DFT results

We ran r²SCAN on Si in fcc Ir (at the Σ3 (112)[11̄0] STGB) (on Ir sites, solute coverage 5.52 atoms/nm²) and found that its minimum Si-Ir distance is 2.45 Å, its closest Si-Si approach is 2.72 Å, its Si solute Bader net charge is 1.32 e and its expansion normal to the boundary relative to the clean boundary is -0.16 Å.

When the gas-phase DEA reaction IrOF₃ + e⁻ → IrOF₂⁻ + F is calculated with ωB97M-V//ωB97X-D3(BJ) (remark: not checked against measurements), the thermochemical reaction threshold ΔE(0 K) is -0.14 eV.

When β-Ga₂O₃:W (C2/m, [W] = 9.5×10²⁰ cm⁻³, on 2.5% of Ga sites) (neutral dopant in a periodic supercell, site coordinated by 6 O, undoped r2SCAN lattice parameters, without SOC) is calculated with r²SCAN (remark: the same calculation in HSE06 missed its lab check; dopant states pin the Fermi level, so the carrier count is an estimate), the rigid-band optical effective mass of the undoped host along the a axis at the same electron density is 0.325 m₀, the m*_opt along b (rigid-band model of the undoped host at the same electron density) is 0.324 m₀ and the optical mass m*_opt normal to the ab plane (undoped host, rigid bands, same electron concentration) is 0.312 m₀.

We ran HSE on an O interstitial (Oᵢ) in monoclinic HfO₂ [P2₁/c, monoclinic] (most favourable atomic arrangement for each defect charge) (remark: the supercell may bias an open shell's anisotropy; not checked against measurements) and found that its ΔE^f (q = +1, E_F = E_v, hydrostatic, ΔV/V_0 = -1.5%) is 137 meV, its ΔE^f (q = +1, E_F = E_v, hydrostatic, ΔV/V_0 = +1.5%) is -129 meV, its formation energy at -2% (001) biaxial strain relative to the unstrained crystal, charge state +1, Fermi level at the valence band maximum is 42 meV, its formation energy at +2% (001) biaxial strain relative to the unstrained crystal, charge state +1, Fermi level at the valence band maximum is -69 meV, its strain-induced shift in formation energy for charge state q = +1 with E_F at the valence band maximum, uniaxial stress along [100], ε = -1% is 19 meV and its strain-induced shift in formation energy for charge state q = +1 with E_F at the valence band maximum, uniaxial stress along [100], ε = +1% is -15 meV.

We ran one-shot HSE06 on r²SCAN+rVV10 orbitals and geometries on an unsupported 6-cation-layer ZrO₂ (112) slab cleaved from the tetragonal P42/nmc phase (pristine surface, fixed symmetry, indexed using lattice parameters 3.6, 3.6 and 5.2 Å) (remark: this method missed its lab check; keeps its phase only while its symmetry is held; the k-mesh can miss a band edge) and found that its IE from the bulk valence band edge (two-face mean) is 7.02 eV.

When the gas-phase dissociation Mo(NtBu)2(OH) → Mo(NtBu)2 + OH is calculated with r²SCAN-D4//ωB97X-D3(BJ) (remark: not checked against measurements; a ground state's spin is unsure), the bond dissociation energy at 0 K is 4.78 eV.

When an O atom (bonded to 3 In and 1 Zn at 1.93 to 2.30 Å) in amorphous In-Ga-Zn-O (In:Ga:Zn = 3:1:2) (quenched sample no. 1, free of defects) is calculated with HSE06 on r²SCAN geometries (remark: such values missed their lab check; a learned potential made the glass; the sign means little, as η is near 1), the ¹⁷O QCC (C_Q) is 2.07 MHz.

We ran transition-state theory on r²SCAN+rVV10 on the reaction OH* + Hacac → acac* + H2O (Hacac = acetylacetone (enol)) on TiN(111), with a full layer of O in the places of the next N, and H on one O in three (0.93 nm² cell, gas at 10 Pa) (remark: not checked against measurements) and found that its E_A (Arrhenius) for volatile product desorption at 250 °C is 0.74 eV, its log10 of the prefactor of desorption of the gaseous product in s⁻¹ at 250 °C is 15.8 and its 250 °C desorption rate constant of the gaseous product, as log10(k/s⁻¹) is 8.7.

We ran HSE06-D3(BJ)//r²SCAN+rVV10 on MoO2Cl2 adsorbed on a full inhibitor layer of (3-aminopropyl)triethoxysilane (bound by APTES + H* → SiC7H18NO2* + C2H6O; 1.4 per nm²), less one molecule per cell, on a-SiO₂ (4.1 OH/nm²) (1.45 nm² periodic slab model) (remark: not checked against measurements; one patch of a glass that a learned potential made; the slab has a lower form) and found that its molecular E_ads, negative for exothermic adsorption is -1.23 eV.

When (0001)-oriented wurtzite-type GaN between Co(0001) electrodes at zero bias (8 cation planes thick, hcp Co strained to fit the film, abrupt single-domain model) is calculated with PBEsol on r²SCAN+rVV10 geometries (remark: the same calculation in HSE06 missed its lab check; an electrode reconstructed; in GaN, electron barriers came out too high and hole barriers too low), the electron Schottky barrier height with polarization pointing away from the interface is 0.56 eV, the electron barrier height for polarization directed toward the interface is 1.01 eV, the E_F − E_V at the interface that the polarisation points away from is 1.33 eV and the φ_Bp at the interface where P points from the film into the electrode is 0.89 eV.

We ran rev-vdW-DF2 on Nb on Mo's site beside an adatom of H in free-standing monolayer 2H-MoTe2 (remark: the same atoms are lower as another defect; a lower bound, as the guest's own compounds aren't counted; not checked against measurements) and found that its defect formation energy (DFE) for charge state 0 (Mo-rich, Nb source: bcc Nb, H source: H₂ gas) is 0.03 eV and its defect formation energy (DFE) for charge state 0 (Te-rich, Nb source: bcc Nb, H source: H₂ gas) is -0.50 eV.

When the Al-Si pair (Al on Cu's site and Si on Cu's site) in Cu [Fm-3m] (108-site supercell, 3.61 Å apart, on lattice sites 3.57 Å apart, sharing 4 host neighbours) is calculated with r²SCAN (remark: this method missed its lab check on indium's pairs in Cu and Ag; may not be converged with the k-mesh), the binding energy (positive for attraction) is -0.019 eV.

When the removal of one chlorine atom from an isolated ScCl₂(NCO) molecule to leave ScCl(NCO) is calculated with r²SCAN-D4//ωB97X-D3(BJ) (remark: not checked against measurements), the bond dissociation energy at 0 K is 5.35 eV.

We ran LDA on Si-doped t-Hf₀.₅Zr₀.₅O₂ (P42/nmc, 6.25% Si on cation sites) (polar-phase (111) in-plane lattice, ε_∥ = +2%, this phase in its lowest-energy epitaxial orientation, single quasirandom Hf₁₅Zr₁₅Si₂O₆₄ supercell) (remark: not checked against measurements; the tetragonal cell is distorted, and is tetragonal only on average) and found that its smallest pseudocubic lattice constant is 5.004 Å, its intermediate pseudocubic lattice constant is 5.091 Å and its largest of the three pseudocubic cell lengths is 5.147 Å.

When the etch step (*Si)3SiCl + HF(g) → (*Si)2SiClF + *SiH (HF breaking the Si-Si back bond) on Si(111) with one Cl on each top Si atom (in-plane supercell area: 1.15 nm2) is calculated with transition-state theory on HSE06-D3(BJ)//r²SCAN+rVV10 (remark: r2SCAN+rVV10 missed its lab check on barriers; a higher saddle may lie on the way; other bonds change too), the log10 of the reaction rate per free site (s⁻¹) from the gas at 1 Torr and 25 °C is -36.0, the log10 of the reaction rate per free site (s⁻¹) from the gas at 1 Torr and 250 °C is -19.4, the log10 of the reaction rate per free site (s⁻¹) from the gas at 1 Torr and 600 °C is -10.5 and the log10 of the unimolecular rate constant in s⁻¹ at 25 °C, adsorbed state to transition state is -29.6.

When gaseous SnCl(OEt)⁺ (doublet, cation of: chloro(ethoxo)tin) is calculated with ωB97X-D3(BJ), the Sn partial atomic charge (Hirshfeld) is 0.80 e, the Cl partial atomic charge (Hirshfeld) is -0.12 e, the partial charge of the coordinated ethoxy group in the Hirshfeld scheme is 0.32 e, the spin population (Hirshfeld) of the tin atom is 0.01, the spin population (Hirshfeld) of the chlorine atom is 0.01 and the spin population on the ethoxido ligand from Hirshfeld analysis is 0.98.

When the reaction Ru(CH2CHCHCH2)(PhEt)(g) + 8 H2O(g) → Ru(s) + PhEt(g) + 4 CO2(g) + 11 H2(g) (PhEt: ethylbenzene) is calculated with r²SCAN+rVV10//rev-vdW-DF2 (remark: this method missed its lab check, putting depositions too far uphill), the reaction energy (electronic) is 3.27 eV, the free energy of reaction, ΔG_r, at 200 °C and a partial pressure of 1 bar for each gas is -2.39 eV, the free energy of reaction, ΔG_r, at 300 °C and a partial pressure of 1 bar for each gas is -3.17 eV and the free energy of reaction, ΔG_r, at 400 °C and a partial pressure of 1 bar for each gas is -3.98 eV.

When NbNiAs [Pnma, orthorhombic] (geometry optimized at the r²SCAN level, axis convention b < a < c) is calculated with r²SCAN + spin-orbit coupling, the Sharvin conductance per unit area through the (111) plane is 0.149 ×10¹⁵ S/m².

When gaseous RhClBr (name: bromochlororhodium) is calculated with ωB97M-V//ωB97X-D3(BJ) (remark: not checked against measurements), the vertical IP is 10.15 eV, the E(neutral) − E(anion) with both at the neutral equilibrium geometry is 3.33 eV, the adiabatic electron affinity is 3.47 eV and the vertical photodetachment energy of the anion is 3.58 eV.

We ran r²SCAN on O in an interstitial position next to a C interstitial (Oᵢ–Cᵢ) in 4H-SiC (4H polytype, charge +1, Cs symmetry, local vibrational mode: the 3rd highest of 4) and found that its tilt of the defect O atom's oscillation direction away from the c-axis is 9 degrees.

When the gas-phase dissociative ionization e⁻ + TaF4(OSiMe3) → TaF3(OSiMe3) + F⁺ + 2 e⁻ is calculated with B2GP-PLYP-D3(BJ)//ωB97X-D3(BJ) (remark: not checked against measurements), the thermochemical reaction threshold ΔE(0 K) is 23.54 eV.

When Al_Hf–V_O complex at the 180° (010) domain wall in orthorhombic Pca2_1 HfO₂ (with the tetragonal pattern reversed and the polar layers in register, which is locally Pbca, charge +1, defect at (0, 0, 0) and (0.25, -0.25, -0.25) of the non-polar parent's cell, 3-fold O site, one defect per 53 Å² of wall, wall moving with oxygen staying in its cation tetrahedron) is calculated with LDA on r²SCAN+rVV10 geometries (remark: not checked against measurements; uncorrected for its images' field, which can attract the wall), the ΔE‡ of the domain-wall step through the defect, easier direction is 0.940 eV, the E_a for the wall step through the defect, harder direction is 1.090 eV, the overall migration barrier of the domain wall past the defect in the easier direction is 1.984 eV and the E_a for domain-wall motion past the defect (overall, hard direction) is 2.249 eV.

When the fifth intermediate in the aqueous cleavage of the Si-N bond of Si(NH2)3-N(SiH3)2 (a cluster model of silicon nitride) by H2SO4 (3 further explicit waters, etchant at 1 mol/L, its parts already together, associative path; at this point: adduct) is calculated with ωB97M-V/SMD//B3LYP-D4, the WBI of the Si–N bond to the leaving group is 0.42, the net atomic charge of the silicon centre from intrinsic atomic orbitals is 1.70 e and the q_IAO(leaving N) is -1.07 e.

When interstitial H near the HfO₂/Si(001) interface (0.6 Å into the Si from interface 1, the upper (001) face of Si against HfO2, bonded to 1 O at charge +1, bonded to 1 Hf + 1 Si at charge -1) is calculated with HSE (remark: one site in one model; one charge is only metastable; its depth differs with its charge; this method missed its lab check; includes rebonding), the vertical charge transition level above the Si VBM (charge 0 → +1) is 0.69 eV, the relaxation energy after the vertical transition from charge 0 to +1 is 1.49 eV and the mass-weighted displacement ΔQ between charge states +1 and 0 is 9.5 amu^½ Å.